CCSD(T) with measured sublimation enthalpies run on reaction MoH2(EtCp)2(g) + 28/3 O3(g) → Mo(s) + 14 CO2(g) + 10 H2(g) finished: reaction enthalpy at 298 K = -72.77 eV